Computed values

According to HSE06, a complex of zinc on the indium site and titanium on the indium site in c-indium oxide (charge +1, spin 1/2, on the In site with 6 O at a mean 2.19 Å and the In site with 6 O at a mean 2.19 Å, about C1 symmetry, nucleus: Ti with 6 O at 1.88 to 2.16 Å, part of the defect, 5.7 Å from the atom with the most spin) (remark: transition-metal guests' couplings missed their lab check; a lower, rearranged state exists) has a principal ⁴⁷Ti hyperfine value (smallest in size) of 0.03 MHz, a principal ⁴⁷Ti hyperfine value (middle in size) of 0.03 MHz, a principal ⁴⁷Ti hyperfine value (largest in size) of -0.04 MHz and a core-polarization part of the isotropic ⁴⁷Ti hyperfine coupling of -0.01 MHz.

According to HSE06, a complex of titanium on the magnesium site and aluminum on the magnesium site in magnesium oxide (MgO) (charge 0, spin 3/2, about C2v symmetry, nucleus: Ti with 6 O at 2.23 to 2.24 Å, part of the defect and with the most spin) (remark: transition-metal guests' couplings missed their lab check; much of the isotropic part may be the PAW potential's error; the orbital term is left out, and may be large) has a principal ⁴⁷Ti hyperfine value (smallest in size) of 24.0 MHz, a principal ⁴⁷Ti hyperfine value (middle in size) of 26.6 MHz, a principal ⁴⁷Ti hyperfine value (largest in size) of 27.2 MHz and a core-polarization part of the isotropic ⁴⁷Ti hyperfine coupling of 39.3 MHz.

At the HSE06 level, a complex of an oxygen vacancy and gallium on the titanium site in rutile (titanium dioxide) (charge +2, spin 1/2, about C1 symmetry, nucleus: Ti with 6 O at 1.87 to 2.14 Å, 2.14 Å from the atom with the most spin) shows a principal ⁴⁷Ti hyperfine value (smallest in size) of 2.65 MHz, a principal ⁴⁷Ti hyperfine value (middle in size) of 3.02 MHz, a principal ⁴⁷Ti hyperfine value (largest in size) of 3.21 MHz and a core-polarization part of the isotropic ⁴⁷Ti hyperfine coupling of -0.97 MHz.

According to HSE06, titanium on the hafnium site in ferroelectric orthorhombic hafnium oxide (charge -2, spin 1, about C1 symmetry, nucleus: Ti with 7 O at 2.15 to 2.40 Å, part of the defect and with the most spin) (remark: transition-metal guests' couplings missed their lab check; much of the isotropic part may be the PAW potential's error; the electron may be partly the host's own; the orbital term is left out, and may be large) has a principal ⁴⁷Ti hyperfine value (smallest in size) of 38.3 MHz, a principal ⁴⁷Ti hyperfine value (middle in size) of 42.4 MHz, a principal ⁴⁷Ti hyperfine value (largest in size) of 45.3 MHz and a core-polarization part of the isotropic ⁴⁷Ti hyperfine coupling of 51.2 MHz.